Calculated properties

orthorhombic MgPb (space group Pmma) ((001) biaxial strain, ε∥ = +3%, ε⊥ = 0) was studied in r2SCAN, where its Fermi velocity averaged over the Fermi surface equals 11.53 10⁵ m/s and its average in-plane stress (tensile positive) equals 2.488 GPa.

tetragonal ordered WGe0.5Si1.5 (space group I41md) (+2% strain applied along the [001] axis) was studied in MACE-MPA-0 (machine-learned potential), where its strain energy equals 8.333 meV per atom and its uniaxial stress (tension positive) equals 9.361 GPa.

Within PET-MAD-S 1.6 (machine-learned potential), monoclinic Ga3N4Sb (space group Pm) is found to have a bulk elastic modulus of 124 GPa.

cubic BiF12Fe3 (space group Im-3m) was studied in PBE+U, where its volume per atom equals 17 Å³/atom.